When LaRu2Si2 in I4/mmm is calculated with r²SCAN, the per-atom electron population of the occupied Si(3p) states is 2.7 and the band center ε_3p − E_F of occupied Si states is -3.37 eV. We ran r²SCAN on AgAs2O7Pd in C2 and found that its per-atom electron population of the occupied Ag(4d) states is 9.8, its centre of gravity of the occupied Ag 4d states with respect to the top of the valence band is -1.47 eV, its per-atom electron population of the occupied Pd(4d) states is 8.2, its centre of gravity of the occupied Pd 4d states with respect to the top of the valence band is -3.14 eV, its per-atom electron population of the occupied As(4s) states is 0.6 and its centre of gravity of the occupied As 4s states with respect to the top of the valence band is -10.12 eV. When C12H8Cl2N2 in P21/c is calculated with r²SCAN+rVV10, the per-atom electron population of the occupied C(2p) states is 2.7, the centre of gravity of the occupied C 2p states with respect to the top of the valence band is -4.76 eV, the per-atom electron population of the occupied H(1s) states is 0.7, the centre of gravity of the occupied H 1s states with respect to the top of the valence band is -5.72 eV, the per-atom electron population of the occupied N(2p) states is 3.1 and the centre of gravity of the occupied N 2p states with respect to the top of the valence band is -4.07 eV. When Ag2As3RbSe6 in P21/c is calculated with r²SCAN+rVV10, the per-atom electron population of the occupied As(4p) states is 2.9, the per-atom electron population of the occupied Se(4p) states is 4.5 and the centre of gravity of the occupied Se 4p states with respect to the top of the valence band is -2.77 eV. We ran r²SCAN+U on SrNiO3 in Pm-3m and found that its per-atom electron population of the occupied Ni(3d) states is 8.0, its band center ε_3d − E_F of occupied Ni states is -3.68 eV, its per-atom electron population of the occupied O(2p) states is 5.0 and its band center ε_2p − E_F of occupied O states is -2.30 eV. When Ca2GaIn8 in P4/mmm is calculated with r²SCAN, the per-atom electron population of the occupied Ga(4p) states is 2.2 and the band center ε_4p − E_F of occupied Ga states is -4.09 eV. We ran r²SCAN on Al3Fe in Cmcm and found that its per-atom electron population of the occupied Fe(3d) states is 7.1, its band center ε_3d − E_F of occupied Fe states is -1.95 eV, its per-atom electron population of the occupied Al(3p) states is 2.2 and its band center ε_3p − E_F of occupied Al states is -4.16 eV. When SScSeTl in R3m is calculated with r²SCAN+rVV10, the per-atom electron population of the occupied S(3p) states is 4.8 and the centre of gravity of the occupied S 3p states with respect to the top of the valence band is -2.95 eV. When Ca6PtTe2 in P-62m is calculated with r²SCAN+rVV10, the per-atom electron population of the occupied Pt(5d) states is 9.4, the band center ε_5d − E_F of occupied Pt states is -3.09 eV, the per-atom electron population of the occupied Te(5s) states is 1.9, the band center ε_5s − E_F of occupied Te states is -12.46 eV, the per-atom electron population of the occupied Te(5p) states is 5.3 and the band center ε_5p − E_F of occupied Te states is -4.15 eV. We ran r²SCAN+rVV10 on C10H11ClO2 in P-1 and found that its per-atom electron population of the occupied Cl(3p) states is 5.2 and its centre of gravity of the occupied Cl 3p states with respect to the top of the valence band is -2.39 eV. When RhRu2Ta3 in P4/mmm is calculated with r²SCAN, the per-atom electron population of the occupied Ta(5d) states is 3.8, the band center ε_5d − E_F of occupied Ta states is -3.13 eV, the per-atom electron population of the occupied Ru(4d) states is 7.3, the band center ε_4d − E_F of occupied Ru states is -3.35 eV, the per-atom electron population of the occupied Rh(4d) states is 8.2 and the band center ε_4d − E_F of occupied Rh states is -3.20 eV. We ran r²SCAN+rVV10 on C7H7NO4 in Pna21 and found that its per-atom electron population of the occupied N(2p) states is 1.9 and its centre of gravity of the occupied N 2p states with respect to the top of the valence band is -7.96 eV. We ran r²SCAN on CaAl2Si6O16·5H2O in P21 and found that its per-atom electron population of the occupied Al(3p) states is 0.7, its centre of gravity of the occupied Al 3p states with respect to the top of the valence band is -3.23 eV, its per-atom electron population of the occupied H(1s) states is 0.3, its centre of gravity of the occupied H 1s states with respect to the top of the valence band is -6.05 eV, its per-atom electron population of the occupied Si(3p) states is 0.9 and its centre of gravity of the occupied Si 3p states with respect to the top of the valence band is -4.32 eV. When CaO4SnZn in Imma is calculated with r²SCAN, the per-atom electron population of the occupied Zn(3d) states is 10, the centre of gravity of the occupied Zn 3d states with respect to the top of the valence band is -4.38 eV, the per-atom electron population of the occupied Sn(5s) states is 0.7, the centre of gravity of the occupied Sn 5s states with respect to the top of the valence band is -6.49 eV, the per-atom electron population of the occupied Sn(5p) states is 0.9 and the centre of gravity of the occupied Sn 5p states with respect to the top of the valence band is -4.01 eV. When Mg2ZnAs2 in Ibam is calculated with r²SCAN, the per-atom electron population of the occupied Zn(3d) states is 10, the centre of gravity of the occupied Zn 3d states with respect to the top of the valence band is -7.81 eV, the per-atom electron population of the occupied As(4s) states is 1.8, the centre of gravity of the occupied As 4s states with respect to the top of the valence band is -10.89 eV, the per-atom electron population of the occupied As(4p) states is 4.8 and the centre of gravity of the occupied As 4p states with respect to the top of the valence band is -2.74 eV. When Al2Hf6Rh in P-62m is calculated with r²SCAN, the per-atom electron population of the occupied Hf(5d) states is 3.0, the band center ε_5d − E_F of occupied Hf states is -1.70 eV, the per-atom electron population of the occupied Rh(4d) states is 8.2, the band center ε_4d − E_F of occupied Rh states is -3.38 eV, the per-atom electron population of the occupied Al(3p) states is 2.4 and the band center ε_3p − E_F of occupied Al states is -2.31 eV. When AsCaCdH in R-3m is calculated with r²SCAN, the per-atom electron population of the occupied H(1s) states is 1.6 and the centre of gravity of the occupied H 1s states with respect to the top of the valence band is -3.92 eV. When Bi2In6Sn in C2/m is calculated with r²SCAN+rVV10, the per-atom electron population of the occupied Sn(5p) states is 2.4, the band center ε_5p − E_F of occupied Sn states is -2.77 eV, the per-atom electron population of the occupied Bi(6s) states is 1.7, the band center ε_6s − E_F of occupied Bi states is -10.73 eV, the per-atom electron population of the occupied Bi(6p) states is 3.1 and the band center ε_6p − E_F of occupied Bi states is -2.78 eV. We ran r²SCAN+rVV10 on CsCuPaSe3 in Cmcm and found that its per-atom electron population of the occupied Cs(5p) states is 6.0, its centre of gravity of the occupied Cs 5p states with respect to the top of the valence band is -9.38 eV, its per-atom electron population of the occupied Cu(3d) states is 9.7, its centre of gravity of the occupied Cu 3d states with respect to the top of the valence band is -2.74 eV, its per-atom electron population of the occupied Pa(6d) states is 2.5 and its per-atom electron population of the occupied Pa(5f) states is 1.9. We ran r²SCAN+U on Al2FeO4 in Imma and found that its per-atom electron population of the occupied Fe(3d) states is 6.2, its centre of gravity of the occupied Fe 3d states with respect to the top of the valence band is -3.21 eV, its per-atom electron population of the occupied Al(3p) states is 0.7, its centre of gravity of the occupied Al 3p states with respect to the top of the valence band is -6.15 eV, its per-atom electron population of the occupied O(2p) states is 5.2 and its centre of gravity of the occupied O 2p states with respect to the top of the valence band is -4.96 eV. When AgAu3Sn2 in Cmcm is calculated with r²SCAN, the per-atom electron population of the occupied Sn(5p) states is 2.7 and the band center ε_5p − E_F of occupied Sn states is -3.46 eV. When InGaSn3 in P21/m is calculated with r²SCAN, the per-atom electron population of the occupied Ga(4p) states is 1.9, the band center ε_4p − E_F of occupied Ga states is -4.05 eV, the per-atom electron population of the occupied Sn(5s) states is 1.5, the band center ε_5s − E_F of occupied Sn states is -6.86 eV, the per-atom electron population of the occupied Sn(5p) states is 2.4 and the band center ε_5p − E_F of occupied Sn states is -3.15 eV. We ran r²SCAN+U on AsKO5Pu in C2/c and found that its per-atom electron population of the occupied K(3p) states is 6.0, its centre of gravity of the occupied K 3p states with respect to the top of the valence band is -12.27 eV, its per-atom electron population of the occupied Pu(6d) states is 1.3, its centre of gravity of the occupied Pu 6d states with respect to the top of the valence band is -3.87 eV, its per-atom electron population of the occupied Pu(5f) states is 4.8 and its centre of gravity of the occupied Pu 5f states with respect to the top of the valence band is -1.35 eV. We ran r²SCAN on ScZrIr2Ga4 in Amm2 and found that its per-atom electron population of the occupied Ga(4s) states is 1.1, its band center ε_4s − E_F of occupied Ga states is -7.11 eV, its per-atom electron population of the occupied Ga(4p) states is 2.3 and its band center ε_4p − E_F of occupied Ga states is -3.47 eV.